{"formula": "gas-phase dissociation InEt2 → InEt + C2H5", "xc": "B2GP-PLYP-D3(BJ)//ωB97X-D3(BJ)", "remark": "not checked against measurements", "bond dissociation energy at 0 K [eV]": 0.84}
{"formula": "intermediate species in the vapor-phase ligand exchange of MoO2F2 with AlCl3 producing MoO2ClF and AlCl2F", "case": "singlet, both breaking and forming bonds present", "xc": "ωB97X-D3(BJ)", "Mo-F distance (bond that the reaction breaks) [Å]": 2.14, "Mo-F Mayer bond order (bond that the reaction breaks)": 0.29, "Al-Cl distance (bond that the reaction breaks) [Å]": 2.24, "Al-Cl Mayer bond order (bond that the reaction breaks)": 0.68, "Mo-Cl distance (bond that the reaction forms) [Å]": 2.49, "Mo-Cl Mayer bond order (bond that the reaction forms)": 0.61}
{"formula": "HfO2(-111) (monoclinic, fluorinated, F coverage 18.3 nm⁻²)", "case": "C atom (bonded to H, O and 2 C) of intact adsorbed iPrOH, surface coverage 0.76 nm⁻²", "xc": "r2SCAN ΔSCF on r2SCAN+rVV10 geometries", "remark": "its lab check passed, but had no case like this; the surface is metastable, as it has a lower form; a bond of the surface opens", "core-level C 1s binding energy (from the vacuum level of the adsorbate-free surface, calibrated to one measured line) [eV]": 292.86}
{"formula": "scission of the Si-N bond of Si(NH2)2F-NHSiH3 (a Si3N4 model cluster) by OH⁻ in aqueous solution", "case": "no further explicit waters, etchant at 1 mol/L, associative path", "xc": "DLPNO-CCSD(T)/CBS//B3LYP-D4 plus ωB97M-V/SMD solvation", "remark": "this method missed its lab check; with so few waters the separated reactants lie too high, so the etchant seems too reactive", "Gibbs energy of the reactant complex relative to the separated reactants (25 °C) [kJ/mol]": 0.3, "Gibbs energy of the first transition state relative to the separated reactants (Si-O forms, 25 °C) [kJ/mol]": 35.0, "Gibbs energy of the intermediate relative to the separated reactants (adduct, 25 °C) [kJ/mol]": -44.1, "Gibbs energy of the second transition state relative to the separated reactants (Si-N breaks and H transfer, 25 °C) [kJ/mol]": 28.8, "Gibbs energy of the product complex relative to the separated reactants (25 °C) [kJ/mol]": -54.2}
{"formula": "bimolecular gas-phase exchange reaction SiCl(CH3)3 + SiH3N(CH3)2 → SiCl(CH3)2(N(CH3)2) + SiH3CH3", "xc": "transition-state theory with Eckart tunneling on ωB97M-V//ωB97X-D3(BJ)", "remark": "not checked against measurements", "log10 of the rate constant in cm³ molecule⁻¹ s⁻¹ (100 °C, high-pressure limit)": -41.0, "log10 of the rate constant in cm³ molecule⁻¹ s⁻¹ (200 °C, high-pressure limit)": -35.9, "log10 of the rate constant in cm³ molecule⁻¹ s⁻¹ (300 °C, high-pressure limit)": -32.5, "log10 of the rate constant in cm³ molecule⁻¹ s⁻¹ (400 °C, high-pressure limit)": -30.1}
{"formula": "the gas-phase dissociative electron attachment e⁻ + GaMe2I → GaMe2⁻ + I", "xc": "CCSD(T)//ωB97X-D3(BJ)", "remark": "not checked against measurements", "thermochemical threshold energy at 0 K [eV]": 2.37}
{"formula": "β-Si3N4", "sg": "P63/m", "case": "Ge-for-N substitution, charge q = +1, host site N (CN 3, d(N–Si) = 1.73 Å)", "xc": "DFT-r2SCAN", "remark": "such values missed their lab check", "initial-state N 1s binding-energy shift from the perfect crystal (one atom 2.2 Å from the defect's centre) [eV]": 2.39, "initial-state N 1s binding-energy shift from the perfect crystal (mean over 3 atoms 2.9 Å from the defect's centre) [eV]": 0.48, "initial-state N 1s binding-energy shift from the perfect crystal (mean over 3 atoms 3.0 Å from the defect's centre) [eV]": 0.33, "initial-state N 1s binding-energy shift from the perfect crystal (one atom 3.1 Å from the defect's centre) [eV]": 1.05, "initial-state N 1s binding-energy shift from the perfect crystal (one atom 3.2 Å from the defect's centre) [eV]": 0.58}
{"formula": "a-InGaZnO (In:Ga:Zn = 1:4:1)", "case": "Ga atom (bonded to 5 O at 1.84 to 2.27 Å), non-defective cell, melt-quench realization 1", "xc": "LAK on r2SCAN geometries", "remark": "such values missed their lab check; a learned potential made the glass", "quadrupole coupling C_Q of ⁷¹Ga [MHz]": -15.4}
{"formula": "wurtzite Al0.75Sc0.25N alloyed with Ga at 16.7% of the cation sites", "case": "(0001) film, εxx = εyy = +2%, single SQS cell (Al28Sc12Ga8N48), single ferroelectric domain", "xc": "DFT-PBEsol", "remark": "not checked against measurements", "elastic constant C11 [GPa]": 286, "elastic constant C12 [GPa]": 127, "elastic constant C13 [GPa]": 120, "elastic constant C33 [GPa]": 192, "elastic constant C44 [GPa]": 103}
{"formula": "(2×1)-reconstructed Ge(100) surface with each dimer atom capped by a single H", "case": "etch step (*Ge)2(*GeH)GeH + HF(g) + NH3(g) → (*Ge)2(*GeH)GeF + H2(g) + NH3(g) (HF replacing H, with NH3 as the proton's relay), periodic slab with a lateral area of 1.28 nm²", "xc": "r2SCAN+rVV10", "Ge-F distance at the transition state (a bond that the reaction forms) [Å]": 1.82, "N-H distance at the transition state (a bond that the reaction forms) [Å]": 1.02, "H-H distance at the transition state (a bond that the reaction forms) [Å]": 1.06, "F-H distance at the transition state (a bond that the reaction breaks) [Å]": 2.59, "N-H distance at the transition state (a bond that the reaction breaks) [Å]": 1.25, "Ge-H distance at the transition state (a bond that the reaction breaks) [Å]": 1.82}
{"formula": "the aqueous cleavage of the Ga-O bond of Ga(OH)2(H2O)-OGa(OH)2(H2O) (a cluster model of Ga2O3) by F⁻", "case": "3 further explicit waters, etchant at 1 mol/L, a path on which the metal first binds the new group", "xc": "PBE0-D3(BJ)/SMD//B3LYP-D4", "remark": "this method missed its lab check; the change with temperature is unreliable; the metal has fewer neighbors than in many solids, so may react far more easily than its film; the metal may hold too few waters; ωB97M-V's barriers on metals are below measured ones; forms with a further bridge, which can be much lower, were left out", "log10 of the Eyring rate per bond in s⁻¹ (80 °C, 1 mol/L of etchant)": 6.4}
{"formula": "gaseous SnH2(NH2)2", "case": "name: diamidodihydridotin", "xc": "r2SCAN-D4//ωB97X-D3(BJ)", "remark": "not checked against measurements; the ion is at best metastable", "adiabatic electron affinity [eV]": -0.03, "anion vertical detachment energy [eV]": 1.10}